First-principles data

Q: What does transition-state theory on optB88-vdW//r2SCAN+rVV10 give for SiHCl3 adsorbed on germanium (100) surface, 2×1 dimer reconstruction, with one hydrogen atom on each dimer atom (1.28 nm² cell, gas at 10 Pa) (remark: not checked against measurements)?
A: The log10 of the equilibrium fractional coverage by the intact molecule, ignoring reactions (250 °C) is -9.0.

Q: What does transition-state theory on r2SCAN+rVV10 give for H2 adsorbed on Si(100)-(2×1), with one H on each dimer atom, carrying the product of Si-H* + Mo(NMe2)4 → Si-Mo(NMe2)3* + HNMe2 (1.18 nm² cell, gas at 10 Pa) (remark: not checked against measurements; the precursor's own reaction is doubtful)?
A: The log10 of the equilibrium fractional coverage by the intact molecule, ignoring reactions (250 °C) is -8.8.

Task: estimate the transition-state theory on optB88-vdW//r2SCAN+rVV10 result for bis(ethylcyclopentadienyl)ruthenium adsorbed on a full inhibitor layer of (dimethylamino)trimethylsilane (bound by SiMe3(NMe2) + H* → SiC3H9* + C2H7N; 3.3 per nm²), less one molecule per cell, on Si<sub>0.5</sub>Ge<sub>0.5</sub>(100) with Si–Ge dimers each carrying OH on the Si and H on the Ge, the OH alternating sides along the row (1.22 nm² cell, gas at 10 Pa) (remark: not checked against measurements; one random arrangement of the alloy; with estimated vibrations).
Answer: log10 of the equilibrium fractional coverage by the intact molecule, ignoring reactions (250 °C) -3.3

Task: estimate the transition-state theory on optB88-vdW//r2SCAN+rVV10 result for bis(ethylcyclopentadienyl)ruthenium adsorbed on a full inhibitor layer of butylsilane (bound by SiH3(nBu) → SiC4H10* + H2; 6.3 per nm²) on clean (0001) surface of ruthenium (1.57 nm² cell, gas at 10 Pa) (remark: not checked against measurements; the reference layer relaxed to a lower form; with estimated vibrations).
Answer: log10 of the equilibrium fractional coverage by the intact molecule, ignoring reactions (250 °C) -6.5

Task: estimate the transition-state theory on rev-vdW-DF2//r2SCAN+rVV10 result for H2O adsorbed on a full inhibitor layer of HCOOH (bound by HCOOH + OH* → CHO2* + H2O; 6.7 per nm²) on amorphous HfO<sub>2</sub> film surface with an areal OH density of 6.7/nm² (1.19 nm² cell, gas at 10 Pa) (remark: r2SCAN+rVV10 missed its lab check on layers' densities and losses; one patch of a glass that a learned potential made).
Answer: log10 of the equilibrium fractional coverage by the intact molecule, ignoring reactions (250 °C) -7.0

Task: estimate the transition-state theory on optB88-vdW//r2SCAN+rVV10 result for (cyclopentadienyl)tris(dimethylamido)hafnium adsorbed on amorphous InGaZnO<sub>4</sub> film surface with an areal OH density of 6.9/nm² (1.16 nm² cell, gas at 10 Pa) (remark: not checked against measurements; one patch of a glass that a learned potential made; the slab has a lower form).
Answer: log10 of the equilibrium fractional coverage by the intact molecule, ignoring reactions (250 °C) 0.0

Q: What does transition-state theory on ωB97M-V//r2SCAN+rVV10 give for tetrakis(tert-butoxo)hafnium adsorbed on a-Si<sub>2</sub>N<sub>2</sub>O surface with 1.7 NH<sub>2</sub> nm⁻², 3.4 OH nm⁻² and 3.4 NH nm⁻² (1.18 nm² cell, gas at 10 Pa) (remark: not checked against measurements; a lower, reacted state exists; crowded by its periodic images; one patch of a glass that a learned potential made; the slab has a lower form)?
A: The log10 of the equilibrium fractional coverage by the intact molecule, ignoring reactions (250 °C) is -5.1.

Q: What does transition-state theory on r2SCAN+rVV10 give for H2O adsorbed on a full inhibitor layer of butylphosphonic acid (bound by BuPO3H2 + OH* → PC4H10O3* + H2O; 5.4 per nm²) on amorphous Al<sub>2</sub>O<sub>3</sub> film surface with an areal OH density of 7.2/nm² (1.11 nm² cell, gas at 10 Pa) (remark: this method missed its lab check on layers' densities and losses; one patch of a glass that a learned potential made; the reference surface relaxed to a lower form; the slab has a lower form)?
A: The log10 of the equilibrium fractional coverage by the intact molecule, ignoring reactions (250 °C) is -8.0.

Task: estimate the transition-state theory on rev-vdW-DF2//r2SCAN+rVV10 result for tricarbonyl(cycloheptatriene)molybdenum adsorbed on a full inhibitor layer of pyridine (bound by pyridine → C5H4N* + ½ H2; 4.7 per nm²) on bare W(110) (1.48 nm² cell, gas at 10 Pa) (remark: not checked against measurements; with estimated vibrations).
Answer: log10 of the equilibrium fractional coverage by the intact molecule, ignoring reactions (250 °C) -9.7

Task: estimate the transition-state theory on optB88-vdW//r2SCAN+rVV10 result for tetrakis(dimethylamido)hafnium adsorbed on a full inhibitor layer of butanethiol (bound by BuSH → C4H9S* + H*; 3.6 per nm²) on clean (111) face of CoSi<sub>2</sub> exposing a Si-Co-Si triple layer (1.10 nm² cell, gas at 10 Pa) (remark: not checked against measurements; with estimated vibrations).
Answer: log10 of the equilibrium fractional coverage by the intact molecule, ignoring reactions (250 °C) -5.3

Q: What does transition-state theory on ωB97M-V//r2SCAN+rVV10 give for HfCl4 adsorbed on a full inhibitor layer of phenol (bound by phenol + OH* → C6H5O* + H2O; 4.1 per nm²) on amorphous SiO<sub>2</sub> film surface with an areal OH density of 4.1/nm² (1.45 nm² cell, gas at 10 Pa) (remark: not checked against measurements; one patch of a glass that a learned potential made; the slab has a lower form; with estimated vibrations)?
A: The log10 of the equilibrium fractional coverage by the intact molecule, ignoring reactions (250 °C) is -7.3.

Q: What does transition-state theory on rev-vdW-DF2//r2SCAN+rVV10 give for (2,4-dimethylpentadienyl)(ethylcyclopentadienyl)ruthenium adsorbed on a full inhibitor layer of aniline (bound by aniline → C6H6N* + ½ H2; 5.4 per nm²) on clean (111) surface of copper (1.48 nm² cell, gas at 10 Pa) (remark: not checked against measurements; with estimated vibrations)?
A: The log10 of the equilibrium fractional coverage by the intact molecule, ignoring reactions (250 °C) is -11.5.

Task: estimate the transition-state theory on HSE06-D3(BJ)//r2SCAN+rVV10 result for dicarbonyl(methylcyclopentadienyl)(nitrosyl)molybdenum adsorbed on amorphous Ta2O5 with 4.7 OH per nm² (1.27 nm² cell, gas at 10 Pa) (remark: not checked against measurements; one patch of a glass that a learned potential made; the slab has a lower form).
Answer: log10 of the equilibrium fractional coverage by the intact molecule, ignoring reactions (250 °C) -1.1

Task: estimate the transition-state theory on r2SCAN+rVV10 result for H2 adsorbed on Cu2O(100) with 5.6 bridging OH per nm² (a model of copper's native oxide), carrying the product of O-H* + Mo(NtBu)2(NMe2)2 → O-Mo(NtBu)2(NMe2)* + HNMe2 (1.43 nm² cell, gas at 10 Pa) (remark: not checked against measurements).
Answer: log10 of the equilibrium fractional coverage by the intact molecule, ignoring reactions (250 °C) -7.9

Q: What does transition-state theory on optB88-vdW//r2SCAN+rVV10 give for SiH3(NSi2H6) adsorbed on a full inhibitor layer of butanethiol (bound by BuSH → C4H9S* + ½ H2; 5.6 per nm²), less one molecule per cell, on clean (100) surface of TiN (1.78 nm² cell, gas at 10 Pa) (remark: not checked against measurements; its electronic state is in doubt; the reference layer relaxed to a lower form; with estimated vibrations)?
A: The log10 of the equilibrium fractional coverage by the intact molecule, ignoring reactions (250 °C) is -7.4.

Q: What does transition-state theory on r2SCAN+rVV10 give for triisobutylaluminium adsorbed on a full inhibitor layer of aniline (bound by aniline → C6H6N* + ½ H2; 2.6 per nm²) on clean (110) surface of molybdenum (1.54 nm² cell, gas at 10 Pa) (remark: not checked against measurements; with estimated vibrations)?
A: The log10 of the equilibrium fractional coverage by the intact molecule, ignoring reactions (250 °C) is -5.3.

Q: What does transition-state theory on rev-vdW-DF2//r2SCAN+rVV10 give for HfCl4 adsorbed on a full inhibitor layer of (dimethylamino)trimethylsilane (bound by SiMe3(NMe2) + H* → SiC3H9* + C2H7N; 2.8 per nm²) on model of the native oxide film on cobalt, wurtzite CoO(0001) with bridging OH at a surface density of 5.7 nm⁻² (1.40 nm² cell, gas at 10 Pa) (remark: not checked against measurements; this method nearly closes the oxide's gap; with estimated vibrations)?
A: The log10 of the equilibrium fractional coverage by the intact molecule, ignoring reactions (250 °C) is -10.7.

Task: estimate the transition-state theory on rev-vdW-DF2//r2SCAN+rVV10 result for tricarbonyl(trimethylenemethane)ruthenium adsorbed on a full inhibitor layer of butanethiol (bound by BuSH → C4H9S* + H*; 2.5 per nm²), less one molecule per cell, on clean (100) surface of TiC (1.21 nm² cell, gas at 10 Pa) (remark: not checked against measurements; with estimated vibrations).
Answer: log10 of the equilibrium fractional coverage by the intact molecule, ignoring reactions (250 °C) -2.9

Task: estimate the transition-state theory on optB88-vdW//r2SCAN+rVV10 result for tetrakis(dimethylamido)hafnium adsorbed on a full inhibitor layer of aniline (bound by aniline → C6H6N* + ½ H2; 3.9 per nm²), less one molecule per cell, on bare cubic TaN(100), distorted (1.54 nm² cell, gas at 10 Pa) (remark: not checked against measurements; its electronic state is in doubt; the ideal slab's distortion is peculiar to this cell; with estimated vibrations).
Answer: log10 of the equilibrium fractional coverage by the intact molecule, ignoring reactions (250 °C) -4.0

Q: What does transition-state theory on rev-vdW-DF2//r2SCAN+rVV10 give for H2 adsorbed on a full inhibitor layer of 3-hexyne (bound by hexyne + H* → C6H11*; 2.7 per nm²) on amorphous WO<sub>3</sub> surface bearing 4.1 OH groups per square nanometer, a model of the native oxide on W metal (1.46 nm² cell, gas at 10 Pa) (remark: r2SCAN+rVV10 missed its lab check on layers' densities and losses; one patch of a glass that a learned potential made)?
A: The log10 of the equilibrium fractional coverage by the intact molecule, ignoring reactions (250 °C) is -8.7.

Task: estimate the transition-state theory on rev-vdW-DF2//r2SCAN+rVV10 result for tetrakis(dimethylamido)hafnium adsorbed on clean (111) surface of iridium (1.02 nm² cell, gas at 10 Pa) (remark: this method missed its lab check on desorption).
Answer: log10 of the equilibrium fractional coverage by the intact molecule, ignoring reactions (250 °C) 0.0

Task: estimate the transition-state theory on HSE06-D3(BJ)//r2SCAN+rVV10 result for H2 adsorbed on NH<sub>2</sub>/NH<sub>3</sub>-terminated AlN(0001) (75%/25% of top-layer Al sites) after N-H* + MoO<sub>2</sub>Br<sub>2</sub> → N-MoO<sub>2</sub>Br* + HBr (1.00 nm² cell, gas at 10 Pa) (remark: not checked against measurements; the polar slab has an unscreened field; the precursor's own reaction is doubtful).
Answer: log10 of the equilibrium fractional coverage by the intact molecule, ignoring reactions (250 °C) -7.4

Task: estimate the transition-state theory on r2SCAN+rVV10 result for MoCl5 adsorbed on a full inhibitor layer of aniline (bound by aniline → C6H6N* + ½ H2; 3.0 per nm²) on clean (111) surface of rhodium (0.99 nm² cell, gas at 10 Pa) (remark: not checked against measurements; each molecule is taken to wait as the bound ion; r2SCAN+rVV10's magnetism here may be an artefact; the adsorbed precursor has a lower state, perhaps behind a barrier; the adsorbed precursor is ionized, so this holds only at about one per cell; the inhibitors move aside, over an unknown barrier; with estimated vibrations).
Answer: log10 of the equilibrium fractional coverage by the intact molecule, ignoring reactions (400 °C) 0.0

Task: estimate the transition-state theory on r2SCAN+rVV10 result for tetrakis(dimethylamido)zirconium adsorbed on a full inhibitor layer of acetylacetone (enol) (bound by Hacac + OH* → C5H7O2* + H2O; 3.0 per nm²) on hydroxylated monoclinic ZrO<sub>2</sub>(-111) with 4.5 bridging OH nm⁻² (1.33 nm² cell, gas at 10 Pa) (remark: not checked against measurements; with estimated vibrations).
Answer: log10 of the equilibrium fractional coverage by the intact molecule, ignoring reactions (250 °C) -9.5